Calculated properties

At the r2SCAN+rVV10 level, the (2 -1 2) surface plane of AlMg3CuTe5 (space group No. 1) shows a surface energy of 0.49 J/m².
According to r2SCAN meta-GGA, NiTh5O8 (space group P-3m1) (remark: the magnetic order is undecided) has a net moment of 0.05 μB per atom.